HSE06 (partly with r²SCAN force constants) + T-matrix and Boltzmann transport run on IGZO (ZnInGaO₄) [R3m], beryllium dopant on a zinc site (BeZn), BTE-RTA at 300 K, ordered configuration, neutral defect density 1 × 10^20 cm^-3 (remark: the same calculation in r2SCAN missed its lab check; the real, disordered material conducts heat much less well) finished: MFP at the 50% point of the phonon thermal conductivity accumulation function = 170 nm